First-principles data

At the r2SCAN+U level, orthorhombic MoLaO₃ in Pnma, no. 62 (temperature: 300, grain: 50) (remark: without scattering by spins) shows a r2SCAN+U Boltzmann-transport lattice thermal conductivity κl along the highest-κ direction at room temperature of 5.37 W/mK, a κl,avg (300 K, isotopically pure, BTE, r²SCAN+U) of 5.28 W/mK, a r2SCAN+U phonon thermal conductivity in the a direction at room temperature from Boltzmann transport theory of 5.31 W/mK, a κ_lat,b (300 K, BTE, r²SCAN+U) of 5.02 W/mK and a r²SCAN+U Boltzmann transport lattice thermal conductivity κ_lat along [001] at room temperature of 5.37 W/mK.